Simulation summary

| formula | space group | system | theory | remark | surface energy per unit area [J/m2] |
|---|---|---|---|---|---|
| K2SnTe3 | Cmce | (010) surface | r2SCAN | - | 0.2 |
| La2MoO6 (10-11) | P-3m1 | - | r2SCAN | - | 0.6 |
| MgVSiO4 (001) | Imma | - | r2SCAN+U | may be polar | 1.4 |
| AgBI4 (123) | I-4 | - | r2SCAN | perhaps lowered by a distortion | 0.1 |
| KCuNiF6 (110) | P4/nmm | - | r2SCAN+U | may be polar | 0.6 |
| Nb12MoSn3 (001) | Pmmm | - | r2SCAN | - | 2.1 |
| Zr9C8Sb2 (0001) | R-3m | - | r2SCAN | - | 0.1 |
| NbCr2C2 (01-12) | P-3m1 | no spin | PBEsol | - | 2.6 |